HSE06 predicts that the Si-N pair (SiAl–NO) in rhombohedral perovskite LaAlO3 (remark: N_O–Si_Al(+5) may not be converged; shallow levels aren't counted) has a highest stable charge state q_max of 5 e.